With DFT-r2SCAN, we obtain for a neutral Ga vacancy ($\mathrm{V_{Ga}}$) (site 4 of 4) in rhombohedral Ga$_{8}$NP$_{7}$ (R3) (32-atom simulation cell, with respect to the elemental phases) a ΔE$_{f}$ of 4.08 eV.
With DFT-HSE06, we obtain for the (110) surface plane of tetragonal Ti-Fe-Pd compound Ti$_{3}$Fe$_{2}$Pd (P4/mmm) (d$_{slab}$ = 10.1 Å) a vacuum work function of 4.35 eV.
Calculations on trigonal Ta$_{6}$S$_{11}$Br (P3) (distant dopant pair) with r2SCAN+D3(BJ)-ATM (remark: doubtful: the cells may differ in a second way, such as a distortion that only some of them made, so their differences needn't come from the stated change) yield a pair binding energy (negative = bound) of -0.294 eV.
Calculations on a sheet of ScPoBr (Pmmn) (1 layer) with r2SCAN+D3(BJ) yield an ionization energy of 4.90 eV.